{"compound": "amorphous InGaZnO4 generated with a cooling rate of 270 K/ps", "system": "In atom (neighbours O at 2.12, 2.14, 2.16, 2.19, 2.27 and 2.34 Å; nearest metal Zn at 2.89 Å; 4.63 Å from the defect) at an O vacancy with one H 3.0 Å away (charge 0; as H on metal; the missing O was bonded to 1 In, 1 Ga and 1 Zn; the metals nearest to the vacant site are Zn at 1.7 Å, In at 2.1 Å, Ga at 2.5 Å, Zn at 3.2 Å and Zn at 3.5 Å)", "method": "HSE06 on r2SCAN geometries", "remark": "not checked against measurements; a learned potential made the glass; this method's Ga and In couplings were 30 to 70% too small in two measured radicals; the isotropic part lacks core polarization; this form is never the stable one in HSE06", "isotropic ¹¹⁵In hyperfine coupling [MHz]": 51.2, "principal ¹¹⁵In hyperfine value (smallest in size) [MHz]": 50.5, "principal ¹¹⁵In hyperfine value (middle in size) [MHz]": 50.9, "principal ¹¹⁵In hyperfine value (largest in size) [MHz]": 52.1}
{"compound": "amorphous ternary oxide containing indium and zinc in a mole ratio of 2 to 1", "system": "In atom (neighbours O at 2.09, 2.16 and 2.18 Å; H at 1.87 Å; nearest metal In at 3.26 Å; 1.87 Å from the defect) at an O vacancy with one H 3.3 Å away (charge 0; as H on metal; the missing O was bonded to 1 In and 2 Zn; the metals nearest to the vacant site are In at 2.0 Å, In at 2.0 Å, In at 2.6 Å, In at 2.7 Å and In at 3.8 Å)", "method": "HSE06 on r2SCAN geometries", "remark": "not checked against measurements; a learned potential made the glass; it may ionize in a larger cell; this method's Ga and In couplings were 30 to 70% too small in two measured radicals; the isotropic part lacks core polarization; this form is never the stable one in HSE06", "isotropic ¹¹⁵In hyperfine coupling [MHz]": 1403, "principal ¹¹⁵In hyperfine value (smallest in size) [MHz]": 1345, "principal ¹¹⁵In hyperfine value (middle in size) [MHz]": 1349, "principal ¹¹⁵In hyperfine value (largest in size) [MHz]": 1516}